Computed values

| formula | system | theory | shortest Si–Si bond length [angstrom] | maximum bond distance r_max(Si–Si) [angstrom] |
|---|---|---|---|---|
| silicon (100) surface (2×1) whose dimers each carry one hydrogen atom and one NH2 group, with all the groups on the same side of the row | surface Si atom (bonded to 4 Si; 2.9 Å below the surface's top heavy atom; one of 8 alike) | r2SCAN+rVV10 | 2.35 | 2.38 |